First-principles data

Q: What does LAK give for monoclinic HfNb₃Si₂Ge₂ in Pm (remark: doubtful: it includes the strain energy of another functional's geometry)?
A: The E_form is -0.49 eV per atom.

Task: estimate the DFT (PBEsol) result for cubic HfPtNi₄ in F4̄3m.
Answer: V/N 12.3 A^3/atom